DFT results

crystal  symmetry  method  remark  formation energy [eV per atom]
H6 Mn1 Na3  R3̄  PBEsol  -  -0.14
Sr₂AlTaO₆ (strontium aluminum tantalate)  R3̄  PBEsol  -  -3.17
C4 Ge2 Si5 Ta1  P3m1  r2SCAN  -  0.18
Bi2 In1 O8 Tl1  C2/m  r2SCAN  -  -0.85
Be3Zn3Se5Te  P3m1  r2SCAN+rVV10  -  -0.75
Au1 Cs1 Te2 Zn1  Cmme  PBEsol  -  -0.54
As1 Cs1 Li1 Na1  R3m  OFR2  -  -0.49
Al1 Nb1  Cm  AM05  doubtful: it includes the strain energy of another functional's geometry  -0.24
Ag1 Ga2 Na1 Te4  I4̄  SOGGA  -  -0.31
VCr  Pm-3m  RPA@r2SCAN  -  -0.07
Cd3Zn2SeTe4  R3m  LDA  doubtful: it includes the strain energy of another functional's geometry  -0.37
Cr1 Fe1 Mn2 Zr2  C2/m  LDA  doubtful: it includes the strain energy of another functional's geometry  -0.01
Au4 Mg1 Sn1  F4̄3m  r2SCAN+rVV10  -  -0.10
Al2 Ge1 O6 Zn1  P3̄m1  HSE06+D3(BJ)  doubtful: it includes the strain energy of another functional's geometry  -2.28
BaSr2NiS4  C2/c  PBEsol  not the ground state  -1.61
Zr5Zn  P-62m  HSE06  -  0.00
CsRbZnSe  F-43m  r2SCAN+D3(BJ)-ATM  -  -0.65
Mg2BeHgZn2Te4S2  P1  LDA  doubtful: it includes the strain energy of another functional's geometry  -0.64
Mg2 Se4 Te1 Zn3  Imm2  LDA  -  -0.80
Hg4SSeTe2  P3m1  LDA  -  -0.18
Al2 Cu1 Pt1  Cmme  MS1  doubtful: it includes the strain energy of another functional's geometry  -0.71
BaLaCuS2Se  Cmcm  HSE06  -  -1.91
Be3 Cd1 S1 Te3  R3m  MS0  -  -0.49
Al1 La2 Y1  P4/mmm  LDA  -  -0.08